r²SCAN+rVV10 gives a ferroelectric Pca2_1 ZrO$_2$(001) film sandwiched between W-terminated WN(0001) electrodes under short-circuit conditions (sharp-interface monodomain model, 8 cation planes, WN (NiAs prototype) strained to the film's in-plane cell, cubic fluorite reference for P) (remark: not checked against measurements; the electrode is strained by up to 6.8%) an E$_z$ in the film (+z along the out-of-plane polarization) of 1.2 MV/cm.
HSE06-D3(BJ) on r²SCAN+rVV10 geometries gives a bilayer of PtSSe (Se-Pt-S from the bottom) on GaS midway between AbbA BaC and AbbA CbA stacking (site letters run upward, cations lowercase and anions uppercase, layers constrained to equal in-plane lattice constants) (remark: not checked against measurements) a Δφ (electrostatic potential in vacuum, above minus below) of -841.1 mV.
r²SCAN on HSE06 geometries gives F replacing O next to Ga replacing Sn in cassiterite (tin dioxide) (charge +1, spin 1/2, about Cs symmetry, nucleus: Sn with 6 O at 2.01 to 2.20 Å, 2.2 Å from the atom with the most spin) a local spin population from Voronoi analysis of -0.007 electrons.
r²SCAN on HSE06 geometries gives Si replacing Hf next to Si replacing Hf in monoclinic hafnium oxide (charge +1, spin 1/2, about C1 symmetry, nucleus: Hf with 7 O at 2.01 to 2.27 Å, 2.27 Å from the atom with the most spin) (remark: the isotropic part lacks core polarization) an A$_{iso}$(¹⁷⁷Hf) of -18.9 MHz and a ¹⁷⁷Hf anisotropic hyperfine parameter b (A∥ = a + 2b) of -0.94 MHz.
r²SCAN+rVV10 predicts that a surface W atom (bonded to H and 10 W, and to Si of the adsorbate; level with the adsorbate-free surface's top heavy atom; one of 2 alike) beside reacted SiH2(NEt2)2 (split into C8H21N2Si (on W) and H (on W)) on clean W(110) (θ = 0.67 nm⁻²) (remark: other products may be lower) has a bonded W–H distance of 1.84 Å, a lower end of the W–W bond-length range of 2.71 Å, a largest bonded W–W distance of 3.20 Å and a tungsten–silicon bond distance to the adsorbate of 2.52 Å.
rev-vdW-DF2 predicts that the reaction RuCl4* + H* → RuCl3* + HCl* on Ru/Si-terminated CsCl-type RuSi(110) precovered with 12.3 H per nm² (surface cell area 0.97 nm²) (remark: this method missed its lab check on clean surfaces' barriers; the surface itself rearranges; the layer rearranges into a higher form than its reference, and a lower one may exist) has an energy barrier measured from the isolated adsorbed reactants of 0.55 eV.
DFT-PBEsol predicts that CoAl (Pm-3m) (in uniaxial strain normal to (110), lateral lattice held) (remark: past the first instability in r2SCAN) has a σ$_{true}$ at 33% tensile strain of 35.6 GPa.
rev-vdW-DF2 gives ScI adsorbed on Sc/Si-terminated ScSi(010) (axes c < a < b) (remark: this method missed its lab check) a formation energy with Sc(s), HI(g) and H$_2$(g) as reference states of -1.71 eV.
rev-vdW-DF2//r²SCAN+rVV10 predicts that the reaction SiH3(g) + H* → SiH4(g) (abstraction by a radical) at a surface Si atom that is rebonded to a step on H-terminated Si(001)-(2×1) with rebonded SB steps (4.73 nm² surface cell) (remark: r2SCAN+rVV10 missed its lab check on barriers; a barrierless path may exist; the surface has already gained unpaired spins) has an activation energy with respect to the adsorbed reactant of 0.51 eV.
RPBE//r²SCAN+rVV10 predicts that the etch step (*O)2SiCl2 + Cl2(g) → (*O)SiCl3 + *OCl (Cl2 breaking the Si-O back bond; once the site has reacted with 1 HCl) on α-cristobalite SiO2(101) with 4.9 single silanols per nm² (1.63 nm² cell) (remark: not checked against measurements) has an adsorption energy ΔE$_{ads}$ of the unreacted species (more negative = more strongly bound) of 0.11 eV and a reaction energy from separated reactants to product of 1.77 eV.
HSE06 on r²SCAN geometries gives substitutionally Hf-doped MgZnO$_2$ (Pmc21, 6.25% of Zn sites, 1.3×10²¹ cm⁻³) (chemically ordered alloy, periodic neutral impurities, r2SCAN lattice of the undoped host, spin-orbit coupling neglected) (remark: not checked against measurements) a ΔE$_V$ on doping (host-core aligned) of -0.071 eV, a VBM spectral weight of 82 % and a proportion of the VBM wavefunction residing on Hf of 0.1 %.
binary-encounter-Bethe (BEB) theory on G0W0 levels//ωB97X-D3(BJ) predicts that gaseous RuCl2(CO)2 (name: dicarbonyldichlororuthenium) (remark: not checked against measurements) has a Maxwellian electron-impact ionization rate coefficient at T$_e$ = 2 eV of 4.3e-16 m³/s, a Maxwellian electron-impact ionization rate coefficient at T$_e$ = 3 eV of 3.6e-15 m³/s, a Maxwellian electron-impact ionization rate coefficient at T$_e$ = 5 eV of 2.3e-14 m³/s and a Maxwellian electron-impact ionization rate coefficient at T$_e$ = 10 eV of 1.2e-13 m³/s.
DD-PBE0 on HSE06 geometries gives Tc on Ga's site in β-Ga2O3 (C2/m) (charge +2, spin 1, on the Ga site with 6 O at a mean 2.00 Å, about C1 symmetry, nucleus: Ga with 6 O at 1.91 to 2.16 Å, 3.14 Å from the atom with the most spin) (remark: the isotropic part lacks core polarization) a ⁶⁹Ga isotropic hyperfine coupling of 41.5 MHz and a ⁶⁹Ga anisotropic hyperfine parameter b (A∥ = a + 2b) of 1.88 MHz.
DFT-PBEsol gives diffusion of the Sc$_{\mathrm{Zn}}$-V$_{\mathrm{Zn}}$ complex in zinc oxide (ZnO) (path: the lowest for long-range travel within one plane, charge -1) (remark: not checked against measurements) a diffusion energy barrier of 1.15 eV.
rev-vdW-DF2 gives the reaction HI* → H* + I* on Ru(0001) precovered with 1.3 PhEt per nm² (1.59 nm² cell, PhEt: ethylbenzene) (remark: this method missed its lab check on clean surfaces' barriers; any barrier to entering the layer is left out) an E$_{TS}$ relative to the gas-phase reactant of -0.61 eV.
PBEsol on rescaled r²SCAN geometries predicts that a free-standing 1.22 nm thick (100) film of PtAl (P213) (10 atomic layers, both faces Al/Pt-terminated and cut 0.92 Å above the next Al/Pt layer, with 4.2 N atoms/nm² adsorbed in an ordered layer on the top face) has a DOS at E$_F$ per conductor atom of 0.212 states/(eV atom).
r²SCAN+rVV10 predicts that the reaction Si-O + HCl → Si-Cl + H-O of one molecule with one Si-O bond in amorphous HfSiO4 (at one 1.6 Å bond picked for a low product, with the attacked Si bonded to 4 O, and the leaving O to 2 Si at an angle of 130° to the bond) (remark: this method missed its lab check on reaction energies; a learned potential made the glass; the search is unsure in glasses with a metal; the molecule splits at another bond first; the attacked bond doesn't fully break) has a reaction energy relative to the gas-phase molecule and the pristine glass (negative = exothermic) of -0.64 eV.
HSE06 on r²SCAN geometries gives ZnSe:As (F-43m, [As] = 1.4×10²¹ cm⁻³, 6.25% of the Se sublattice) (periodic dopants in the neutral charge state, lattice vectors of the r2SCAN-relaxed undoped host, spin-orbit effects omitted) (remark: not checked against measurements; the mass is rough, as the band is strongly mixed) a band velocity renormalization v/v$_{undoped}$ at the Fermi surface (corrected for Brillouin-zone folding) of 1.04.
HSE06 ΔSCF gives a Si atom (bonded to 4 N at 1.69 to 1.90 Å; 4.9 Å from the defect's centre; 2.4 Å into the amorphous Si3N4 from the interface) at a Si dangling bond (backed by three N) with Al in place of the Si (charge 0; 1.8 Å into the amorphous Si3N4 from the interface) in a stack of SiO2 on Si3N4 (remark: atoms' shifts narrowly missed their lab check; one small model of the interface; the frozen core made Si's shifts 12% too large in test molecules) a Si 2p core-level shift (CLS) referenced to the same atom in the defect-free cell of 0.00 eV.
ωB97X-D3(BJ) predicts that the ligand redistribution AlHF$_2$(g) + SiH$_4$(g) → AlH$_2$F(g) + SiH$_3$F(g) has a ΔS of reaction at 1 bar and 298 K of 10.3 J/(mol K) and a vibrational zero-point term in Δ$_r$H of -0.7 kJ/mol.
DD-PBE0 on HSE06 geometries gives As replacing N next to Fe replacing Ga in gallium nitride (GaN) (charge +2, spin 5/2, about Cs symmetry, nucleus: Ga with 4 N at 1.91 to 1.98 Å, 2.78 Å from the atom with the most spin) (remark: a state with opposed spins is lower; not HSE06's ground state; the sign means little, as η is near 1) an e²qQ/h for ⁶⁹Ga of -18.4 MHz.
hybrid DFT (HSE06) predicts that N on O's site in θ-Al2O3 (C2/m) (on the O site with 4 Al neighbours at a mean 1.93 Å, net spin 1 μB at charge 0 and 0 μB at charge -1, in a metastable form at charge 0) (remark: the carrier changes its orbital on the way; such barriers missed their lab check, and real ones can be far lower) has an E$_b$,n (classical, CC diagram, q = 0 before capture) of 1.35 eV, a Marcus barrier for electron capture in charge state 0 of 1.49 eV and a Marcus barrier for valence-band hole capture by the -1 charge state of 0.02 eV.
DFT (r2SCAN) gives Ge-doped InGaZnO$_4$ (R3m, 4% of In sites, 4.9×10²⁰ cm⁻³) (crystal with separate Ga and Zn layers, periodically repeated neutral dopants, lattice parameters fixed at the undoped r2SCAN values) (remark: not checked against measurements) an average linear lattice strain if the cell were allowed to relax of -0.077 %, a relative c-axis expansion expected on cell optimization of 0.094 %, a basal-plane strain upon cell relaxation of -0.163 %, a linear lattice strain per unit dopant concentration of -1.57 Å3 and a calculated bandgap shift caused solely by the dopants' lattice strain of 0.005 eV.
HSE06 on r²SCAN+rVV10 geometries predicts that vacancy-compensated Ba-doped Pca2₁ Hf$_{0.5}$Zr$_{0.5}$O$_2$, Ba on 6.25% of cation sites and vacancies on 3.12% of O sites ((111) film, in-plane biaxial strain +2%, a single quasi-random Hf$_{15}$Zr$_{15}$Ba$_2$O$_{62}$ configuration, best (lowest) unconstrained path found for reversing P in 32 f.u.) (remark: not checked against measurements; the polar phase is strongly distorted; may be too low) has an energy barrier for polarization reversal of 42.2 meV per formula unit.